compound, space group, system, theory, remark, result
rock-salt strontium telluride, -, -, LDA, -, G_VRH 23.45 GPa; Hill Young's modulus E_H 58.66 GPa; C11 95.94 GPa; C12 10.89 GPa; C44 15.38 GPa
Mg2HfSiO6, No. 146, -, SevenNet-0 (machine-learned potential), -, G_VRH 82.17 GPa; Hill Young's modulus E_H 209.4 GPa; C11 323.0 GPa; C12 138.9 GPa; C13 73.31 GPa; C33 221.1 GPa
zinc-blende Si0.5Ge0.5, No. 216, -, GFN1-xTB (tight binding), -, G_VRH 39.28 GPa; Hill Young's modulus E_H 100.6 GPa; total energy with respect to the Imm2 structure 12.74 meV atom⁻¹; polycrystalline Poisson's ratio ν (Hill average) 0.281; empirical-model Hv 5.932 GPa
intermetallic NiCuAl, No. 156, -, EAM (force field), doubtful: it relaxed to a cell whose proportions differ from the given one's by over 8%, G_VRH 24.65 GPa; Hill Young's modulus E_H 65.87 GPa; C11 109.5 GPa; C12 48.81 GPa; C13 38.94 GPa; C33 131.0 GPa
ordered SnS0.8Se0.2, No. 12, -, SevenNet-l3i5 (machine-learned potential), -, G_VRH 21.92 GPa; Hill Young's modulus E_H 58.18 GPa; polycrystalline Poisson's ratio ν (Hill average) 0.327; polycrystalline longitudinal elastic wave velocity v_l 4.043 km s⁻¹; transverse sound velocity v_t of the polycrystalline aggregate 2.050 km s⁻¹; Debye temperature derived from elastic moduli 232.4 K
intermetallic Fe2MnNi, No. 156, -, MACE-MPA-0 (machine-learned potential), -, G_VRH 72.96 GPa; Hill Young's modulus E_H 186.8 GPa; C11 259.2 GPa; C12 122.2 GPa; C13 48.08 GPa; C33 318.4 GPa
indium gallium aluminum phosphide InGaAlP3, No. 156, on the lattice of InGaAlAs3, PBEsol, -, G_VRH 38.44 GPa; Hill Young's modulus E_H 89.80 GPa; C11 99.75 GPa; C12 19.66 GPa; C13 13.88 GPa
intermetallic PbBi, No. 123, -, PET-OMAD-S (machine-learned potential), -, G_VRH 9.35 GPa; Hill Young's modulus E_H 26.40 GPa; C11 66.51 GPa; C12 35.57 GPa; C13 46.42 GPa; C33 59.26 GPa